Simulation summary

Task: estimate the vdW-DF2 result for the (010) surface of Sc3TaNb2C6 [C2/m] (14.3 Å film).
Answer: DOS within ~0.2 eV of EF 0.261 states/eV per atom